DFT results

Calculations on an O atom (bonded to 3 In and 1 Zn at 1.97 to 2.32 Å) in amorphous InGaZnO4 cooled from the melt at 270 K/ps (defect-free, quenched sample 4) with HSE06 on r²SCAN geometries (remark: such values missed their lab check; a learned potential made the glass) yield a quadrupole coupling C_Q of ¹⁷O of 2.33 MHz.